Calculated properties

Calculations on CaLaMnTiO₆ (Pc) with r2SCAN+U yield a me* (⊥ ab) of 0.45 m0, an electron effective mass me* along the b direction of 1.1 m0 and an electron effective mass along a of 1.1 m0.
With DFT (r2SCAN), we obtain for Ba₂CoN₂ (C2/m) an electron effective mass along a direction 18° from [101] of 0.49 m0, an electron effective mass along a direction 12° from [101̄] of 1.1 m0 and an electron effective mass me* along the b direction of 5.3 m0.
Calculations on ZrGeTe₃Se (Cmc2₁) with r2SCAN+rVV10 yield an electron effective mass along a of 0.29 m0, an electron effective mass me* along the b direction of 0.37 m0 and an electron effective mass along c of 0.40 m0.
With r2SCAN+rVV10, we obtain for RbNpI₂Br₆ (P1̄) an effective mass of electrons at an angle of 10° to the crystallographic c axis of 4.3 m0, an electron effective mass at 15° from the b axis of 14 m0 and a conduction-band effective mass 11° off the bc-plane normal of 43 m0.